Simulation summary

gaseous SbS2, name: antimony disulfide by ωB97M-V//ωB97X-D3(BJ) (remark: spin-contaminated) -> S 3p weight in the hole orbital created by vertical ionization 84 %, Sb 5s weight in the hole orbital created by vertical ionization 7 %, Sb 5p weight in the hole orbital created by vertical ionization 7 %, hole-orbital RMS radius (vertical ionisation) 1.9 angstrom
gaseous SnF4(SMe2), name: (dimethyl sulfide)tetrafluorotin by ωB97M-V//ωB97X-D3(BJ) -> S 3p weight in the hole orbital created by vertical ionization 69 %, F 2p weight in the hole orbital created by vertical ionization 13 %, H 1s weight in the hole orbital created by vertical ionization 10 %, hole-orbital RMS radius (vertical ionisation) 1.8 angstrom
gaseous HfCl3(SMe), name: trichloro(methanethiolato)hafnium by ωB97M-V//ωB97X-D3(BJ) -> S 3p weight in the hole orbital created by vertical ionization 79 %, Hf 5d weight in the hole orbital created by vertical ionization 7 %, Cl 3p weight in the hole orbital created by vertical ionization 6 %, H 1s weight in the hole orbital created by vertical ionization 5 %, hole-orbital RMS radius (vertical ionisation) 1.6 angstrom
gaseous Hf(SH)4, name: tetrakis(sulfanyl)hafnium by ωB97M-V//ωB97X-D3(BJ) -> S 3p weight in the hole orbital created by vertical ionization 94 %, hole-orbital RMS radius (vertical ionisation) 2.3 angstrom